DFT results

Calculations on the (001) surface of rock-salt TiN [Fm-3m] (10.6 Å film) with DFT (PBE) yield an avg. NN distance r_NN of 2.079 Å, a film thickness t from the outermost nuclear positions of 8.617 Å and a minimum distance between any two atoms of 2.007 Å. With DFT (PBE), we obtain for the (101) surface of Ni2B [I4/mcm] (6.5 Å film) a γ_surf of 2.25 J/m^2.